First-principles data

compound; space group; system; functional; remark; isotropic ¹⁷⁷Hf hyperfine coupling a [MHz]; axial ¹⁷⁷Hf hyperfine coupling b (A∥ = a + 2b) [MHz]
ordered Hf0.5Zr0.5O2; Pc; Sc incorporated on the Hf sublattice neighboring Al incorporated on the Hf sublattice, polar orthorhombic phase, Hf and Zr in alternate (001) planes, charge -1, spin 1/2, about C1 symmetry, nucleus: Hf with 7 O at 2.05 to 2.25 Å, 3.65 Å from the atom with the most spin; DFT-HSE06; "this charge is never the stable one; the isotropic part lacks core polarization"; -6.31; 0.25
monoclinic HfO2; P21/c; vanadium (V, which isn't a vacancy) on Hf's site, charge 0, spin 1/2, about C1 symmetry, nucleus: Hf with 7 O at 2.04 to 2.24 Å, 3.39 Å from the atom with the most spin; DD-PBE0 on HSE06 geometries; "hardly checked against measurements for such a metal; the isotropic part lacks core polarization"; 12.0; 0.56